First-principles data

Crystal; Case; Method; Remark; Calculated bandgap (counting any defect levels) [eV]
polar orthorhombic (Pca21) ZrO2 with Mg on 6.25% of the cation sites and compensating vacancies on 3.12% of the O sites; (001) film at +2% biaxial strain, one quasi-random Zr30Mg2O62 cell; HSE06 on r2SCAN+rVV10 geometries; not checked against measurements; 5.25